formula & symmetry & system & method & remark & result \\
\hline
amorphous In-Zn oxide (In:Zn = 1:2) & - & O atom (bonded to 1 In and 3 Zn; 3.32 Å from the defect) at an O vacancy holding two H (charge +2; as one H on metal and a hydroxyl; the missing O was bonded to 2 In and 2 Zn; nearest metals Zn at 1.9 Å, In at 2.4 Å, Zn at 2.7 Å, In at 2.7 Å and Zn at 3.1 Å) & r²SCAN & such values missed their lab check; a learned potential made the glass & quadrupole coupling C_Q of ¹⁷O -2.52 MHz; field-gradient asymmetry η 0.73 \\
RP-structured Sr$_{4}$Ti$_{3}$O$_{10}$ & - & (001) film clamped to the lattice of LaNiO3, space group Cmce, the ideal Ruddlesden-Popper cell's axes a ≤ b, single domain at 0 K and fixed strain & LDA & the same calculation in r2SCAN+rVV10 missed its lab check; the Ruddlesden-Popper cell can't hold tilts that may lower it & mean static permittivity 61.4; static permittivity normal to the film 48.1; static permittivity along a 68.1; static permittivity along b 68.1; static permittivity along c 48.1 \\
TiSi2 & Fddd & randomly placed W atoms on Ti sites, 6.2 per 100 lattice sites, or 19% of the Ti sites & GGA-PBEsol & - & typical distance from W to the nearest W 4.16 Å; typical distance from W to the nearest Ti 3.16 Å; typical distance from W to the nearest Si 2.54 Å; typical distance from Ti to the nearest Ti 3.16 Å; typical distance from Ti to the nearest Si 2.52 Å; typical distance from Si to the nearest Si 2.50 Å \\
amorphous SiO$_{2}$ with an areal fluorine density of 4.1 atoms/nm² & - & etch step (*O)2SiF2 + ClF3(g) → (*O)SiF3 + *OClF2 (ClF3 breaking the Si-O back bond), Si site with initial bond lengths Si-F 1.56, 1.58 Å and Si-O 1.60, 1.61 Å, breaking the 1.61 Å bond, 1.45 nm² cell & r²SCAN+rVV10 & one patch of a glass that a learned potential made; one site of one small amorphous model; the surface is metastable, as it has a lower form; charges from the smooth valence density & Bader charge of the reacting O atom at the transition state -1.45 e; Bader charge of the reacting Si atom at the transition state 3.29 e; Bader charge of the reacting Cl atom at the transition state 1.29 e; Bader charge of the reacting F atom at the transition state -0.72 e \\
(2×1)-reconstructed Ge(100) with SH/H-capped dimers (one of each per dimer), every SH on the same side of the row & - & etch step (*Ge)2(*GeH)Ge(SH) + HCl(g) → (*Ge)2GeCl(SH) + *GeH2 (HCl breaking the Ge-Ge dimer bond), at the site Ge, initially S at 2.26 Å and Ge at 2.45, 2.46, 2.50 Å, surface cell of 1.28 nm² & ωB97M-V//r²SCAN+rVV10 & r2SCAN+rVV10 missed its lab check on barriers; a lower path may exist & activation barrier (from the adsorbed state) 1.58 eV; transition-state energy (relative to the separated reactants) 1.34 eV; reverse barrier 1.90 eV \\
cleavage of SiHCl$_{3}$* into SiHCl$_{2}$* + Cl* on a tetragonal MoSi$_{2}$(112) slab terminated by Si and pre-covered by 4.0 PF$_{3}$ per nm² & - & supercell area of 1.24 nm² & r²SCAN+rVV10//rev-vdW-DF2 & the same calculation in rev-vdW-DF2 missed its lab check on clean surfaces' barriers; an adsorbed state may be short-lived; the layer has a lower arrangement that the search missed; the search may have missed a lower arrangement of the layer; only an estimate, as no saddle converged & activation barrier from the adsorbed reactant 0.74 eV \\
lone Zn ad-atom on Pd(100) & - & - & RPBE & the same calculation in r2SCAN+rVV10 missed its lab check on metal adatoms; the slab's magnetism may be an artefact & adsorption energy from the free atom (negative if bound) -1.797 eV \\
Rh (elemental rhodium) & Fm-3m & substitutional-interstitial Cu-N pair (Cu on the Rh site), supercell with 108 lattice sites & r²SCAN & - & Cu-N distance (in the most stable configuration found) 3.32 Å \\